Task: estimate the r2SCAN+rVV10 result for the band of the Si-O stretch of OH bonded to Si (the lower in wavenumber of 2 such; one mode per cell) at the reacting site after the step O-H* + SiMe2(NMe2)2 → O-SiMe(NMe2)2* + CH4 on hydroxylated α-cristobalite SiO2(101) (single silanols, 4.9 OH/nm²) (A_cell = 1.6 nm²) (remark: not checked against measurements; the product may have lower forms).
Answer: IR intensity per cell with the field normal to the surface 57 km/mol